Q: What does DFT-r2SCAN give for LiFeSi2 (Fm-3m)?
A: The shear modulus of elasticity is 82 GPa and the Young modulus is 210 GPa.

Task: estimate the r2SCANh result for CaCu2O4 (I4_1/a).
Answer: calculated band gap 1.9 eV